Crystal & Space group & System & Theory & Result \\
\hline
HgCd2Br6 & R-3m & - & r2SCAN+rVV10 & crystallographic density Dx 5.76 g cm⁻³; E_coh 2.24 eV/atom \\
LiPt2Sn & Fm-3m, #225 & - & PBE & crystallographic density Dx 13.34 g cm⁻³; formation energy with respect to competing phases 13 meV/atom; E_coh 4.54 eV/atom; total density of states (TDOS) at EF 0.44 per eV per atom \\
Tl2CuRhCl6 & R3, #146 & - & r²SCAN & theoretical band gap 1.27 eV \\
AgPb4O4Cl & P4/n, #85 & - & r2SCAN+rVV10 & crystallographic density Dx 8.27 g cm⁻³; formation energy with respect to competing phases 11 meV/atom; E_coh 3.99 eV/atom \\
SiO2(0.7 nm)/HfO2(2.1 nm)/TiN structure having 1 Al and 2 Zr in its capping plane, 3 atom(s) missing from its oxygen plane and 4 missing from its contact plane & - & - & PBEsol interface line-up with HSE06 oxide band edges & EWF 4.51 eV \\
SrAlH4Cl & P3m1, #156 & - & r2SCAN+U, at the ground state's structure & estimated 5d level depth (EC − E_5d) of divalent europium 0.55 eV \\
LiVSe2 & P6_3/mmc, #194 & without spin polarization & r2SCAN+rVV10 & theoretical band gap 0.45 eV \\
InTiAsO6 & P-31c, #163 & - & r²SCAN & net magnetic moment μ 0.00 μB per atom \\